Computed values

[r²SCAN (VASP, on a learned potential's structure, cutoff ev: 450, mesh ang: 32, semicore: True)] a Σ3(112) grain boundary in W with Si for its roomy atom: segregation energy per defect = -0.2 eV
[r²SCAN (our DFT code, on a learned potential's structure, mesh ang: 32)] O-decorated Σ9(114) GB of Cu (interstitial position 1): segregation energy per defect = -0.75 eV, boundary energy = 0.27 J/m²
[r²SCAN (VASP, mesh ang: 32)] Σ27(115) grain boundary in Co with substitutional C at the tight site: segregation energy per defect = -0.82 eV
[r²SCAN (our DFT code, on a learned potential's structure, mesh ang: 32)] Σ3(111) GB in Mo with interstitial O at site 2 in a 2× supercell: segregation energy per defect = -2.53 eV, boundary energy = 0.9 J/m²
[DFT (r2SCAN)] W Σ3(111) GB, configuration 2, with a tight-site vacancy: segregation energy per defect = -4.24 eV, boundary energy = 2.70 J/m², excess volume = 0.333 Å, specific resistance = 1.078 fΩ m²
[r²SCAN (our DFT code, on a learned potential's structure, grain ang: 15, mesh ang: 32, relaxed ang: 10)] iridium Σ5(310) boundary with an interstitial silicon impurity at site #1: segregation energy per defect = -1.29 eV
[DFT (r2SCAN)] a Σ9(221) grain boundary in Cu with C in hole 1 and O for its roomy atom: segregation energy per defect = -0.89 eV, excess volume = 1.15 Å
[r²SCAN (our DFT code, on a learned potential's structure, mesh ang: 32)] Ru grain boundary on (21-30) with interstitial hole 1 occupied by O: segregation energy per defect = -2.18 eV, boundary energy = 0.81 J/m²
[PET-MAD (a learned potential)] Σ19(331) grain boundary in Cu with substitutional S at the tight site: segregation energy per defect = -0.0900 eV, excess volume = 1.31 Å
[r²SCAN+rVV10 (VASP, on a learned potential's structure, cutoff ev: 450, mesh ang: 32)] second variant of the Σ13(510) copper grain boundary with the atom at the small-volume site removed: segregation energy per defect = -1.57 eV, boundary energy = 1.01 J/m²
[HSE06 (VASP, on a learned potential's structure, coarse mesh)] Σ11(113) molybdenum grain boundary containing an interstitial carbon impurity at site 2: segregation energy per defect = -2.21 eV, boundary energy = 1.31 J/m²
[DFT (r2SCAN)] a Σ7(123) grain boundary in W with N in hole 1: segregation energy per defect = -2.52 eV, boundary energy = 0.38 J/m², excess volume = 0.412 Å, specific resistance = 1.699 fΩ m²
[r²SCAN (our DFT code, on a learned potential's structure, mesh ang: 24)] W Σ3(112) GB with interstitial O at site 1: segregation energy per defect = -1.54 eV
[r²SCAN (our DFT code, on a learned potential's structure, grain ang: 15, mesh ang: 48, relaxed ang: 10)] ruthenium (10-12) grain boundary co-doped with carbon (interstitial site 3) and sulfur (tight substitutional site): segregation energy per defect = -0.91 eV
[LDA (Quantum ESPRESSO, on a learned potential's structure, mesh ang: 45)] a Σ11(113) grain boundary in Rh with H in hole 1 and H in hole 2: segregation energy per defect = -0.14 eV, boundary energy = 0.2 J/m²
[r²SCAN (VASP, on a learned potential's structure, cutoff ev: 450, grain ang: 14, mesh ang: 32, relaxed ang: 9, semicore: True)] Σ11(113) rhodium grain boundary containing an interstitial oxygen impurity at site 1: segregation energy per defect = -1.08 eV, boundary energy = -0.94 J/m²
[PET-MAD (a learned potential)] molybdenum Σ5(310) boundary with an interstitial sulfur impurity at site #1: segregation energy per defect = -2.58 eV, excess volume = 0.748 Å
[r²SCAN (our DFT code, on a learned potential's structure, coarse mesh)] Mo Σ7(123) GB with a tight-site vacancy in a 2-fold supercell: segregation energy per defect = -1.68 eV, boundary energy = 2.685 J/m²
[r²SCAN (VASP, on a learned potential's structure, grain ang: 14, mesh ang: 32, relaxed ang: 9)] Σ5(210) grain boundary in rhodium with boron occupying interstice 1 and phosphorus replacing the host atom at the spacious site: segregation energy per defect = -1.28 eV
[DFT (r2SCAN)] Σ13(510) boundary in molybdenum with carbon occupying interstice 1 and oxygen replacing the host atom at the loose site: segregation energy per defect = -1.67 eV, boundary energy = -0.15 J/m², excess volume = 1.44 Å, specific resistance = 1.954 fΩ m²
[LDA (Quantum ESPRESSO, on a learned potential's structure, mesh ang: 32)] Σ11(113) grain boundary in Ir with substitutional P at the loose site in a 2-fold supercell: segregation energy per defect = -0.52 eV
[PET-OMATPES (a learned potential)] Σ11(113) grain boundary in Co with substitutional P at the loose site: segregation energy per defect = -0.45 eV, boundary energy = -0.12 J/m², excess volume = 0.969 Å
[DFT (r2SCAN)] Ru (11-23) GB structure 2 with S_i at site 1: segregation energy per defect = -2.96 eV, excess volume = 0.594 Å, specific resistance = 0.757 fΩ m²
[r²SCAN (VASP, on a learned potential's structure, cutoff ev: 450, mesh ang: 32, semicore: True)] Ru grain boundary on (10-14) with interstitial hole 1 occupied by C: segregation energy per defect = -1.63 eV, boundary energy = 0.92 J/m²
[HSE06 (our DFT code, on a learned potential's structure, coarse mesh)] Σ3(112) boundary in tungsten (3-fold cell) with F segregated to interstitial site 1, Si to interstitial site 3 and S to the tight substitutional site: segregation energy per defect = -0.48 eV
[r²SCAN (our DFT code, on a learned potential's structure, mesh ang: 24, spin orbit: True)] a Σ11(113) grain boundary in Ir with O in hole 1: segregation energy per defect = -1.65 eV, boundary energy = -1.59 J/m²
[PET-MAD (a learned potential)] a Σ5(310) grain boundary in Cu, second form, with C in hole 1 and S for its tight atom: segregation energy per defect = -0.46 eV, boundary energy = 0.55 J/m², excess volume = 1.11 Å
[DFT (r2SCAN)] W Σ3(112) GB with interstitial H (site 1) and substitutional P (large-volume site) in a 3× supercell: segregation energy per defect = -0.5 eV, boundary energy = 0.4 J/m², excess volume = 0.497 Å
[PET-OMATPES (a learned potential, grain ang: 15, relaxed ang: 10)] Co Σ5(100) twist GB + F_i (site 3) + N_Co (loose site) + B_Co (tight site): segregation energy per defect = -0.63 eV, excess volume = 0.945 Å
[PET-MAD (a learned potential)] a Σ17(410) grain boundary in Cu with C in hole 2: segregation energy per defect = -0.84 eV, excess volume = 0.426 Å
[PET-MAD (a learned potential)] Mo Σ7(123) GB co-doped with S (interstitial site 1) and O (tight substitutional site) in a 2× cell: segregation energy per defect = -1.90 eV, boundary energy = 0.1 J/m², excess volume = 0.659 Å
[DFT (r2SCAN)] Σ19(331) Rh grain boundary with Si at interstitial site 2, B at interstitial site 3, B at the loose substitutional site and Si at the tight substitutional site in a 2-fold supercell: segregation energy per defect = -0.45 eV, boundary energy = 0.35 J/m², excess volume = 1.46 Å, specific resistance = 0.877 fΩ m²